With r2SCAN+rVV10 on r2SCAN geometries, we obtain for brittle cleavage along a (100) sheet of Pt solutes occupying Mo lattice sites in Mo (space group #229) (2.52 Pt atoms/nm² (1 per 4 primitive surface cells), charge-neutral supercell, cleaved between atomic layers 1.58 Å apart) (remark: not checked against measurements; r2SCAN probably overstates the clean faces' magnetism) a change in the rigid work of separation per Pt atom (from the pure crystal's) of -2.21 eV, a peak traction (in rigid separation, estimated at r2SCAN's peak opening) of 39.5 GPa and a relative change in the peak traction (from the pure crystal's, estimated at r2SCAN's peak opening) of -11.4 %.